First-principles data

HSE06-D3(BJ)//r²SCAN+rVV10 gives the reaction In-O-H* + SiMe3(NMe2) → In-O-SiMe3* + HNMe2 (next cycle's ligand exchange; following O-H* + InMe3 → O-InMe2* + CH4 and then O-InMe2* + H2O → O-InMe(OH)* + CH4 and then O-InMe(OH)* + H2O → O-In(OH)2* + CH4; the grafted In is bonded to one O and one OH of the surface) on (101) surface of α-cristobalite SiO₂ with 4.9 Q³ silanols per nm² (1.63 nm² cell) (remark: r2SCAN+rVV10 missed its lab check on barriers; a higher saddle may lie on the way; a lower path may exist; the saddle covers only a later part of the step; the starting surface has a lower form) an activation barrier (from the adsorbed state) of 0.73 eV, a transition-state energy (relative to the separated reactants) of -0.18 eV and an overall barrier (largest rise from any state to a later one, desorption included) of 0.90 eV.